Q: What does WC give for γ-molybdenum monocarbide?
A: The density of states within about 0.4 eV of the Fermi energy is 0.226 states/eV per atom.

Task: estimate the r²SCAN result for As substituting for N (site 2 of 6) in TaW4MoN6 [P3m1] (1 in 24).
Answer: density of states within about 0.4 eV of the Fermi energy 0.528 states/eV per atom

Q: What does N12 give for substitutional rhenium on the copper site (ReCu) in Pt7Cu [Fm-3m, cubic] (1 of 4 replaced) (remark: doubtful)?
A: The density of states within about 0.4 eV of the Fermi energy is 1.185 states/eV per atom.

Q: What does LDA give for Sc6Al2CO [Fm-3m, cubic]?
A: The density of states within about 0.4 eV of the Fermi energy is 0.465 states/eV per atom.

Q: What does OFR2 give for a neutral interstitial hydrogen atom (H_i) in Ba5Sr4 [I4/mmm, tetragonal] (supercell of 27 atoms)?
A: The density of states within about 0.4 eV of the Fermi energy is 1.459 states/eV per atom.

Task: estimate the HISS result for A15 niobium-germanium.
Answer: density of states within about 0.4 eV of the Fermi energy 0.848 states/eV per atom

Q: What does LDA give for monoclinic Pt3Si?
A: The density of states within about 0.4 eV of the Fermi energy is 0.328 states/eV per atom.

Q: What does r²SCAN give for a neutral interstitial lithium atom (Li_i) in TiSi3TaC5 [P3m1, trigonal] (supercell of 40 atoms)?
A: The density of states within about 0.4 eV of the Fermi energy is 0.182 states/eV per atom.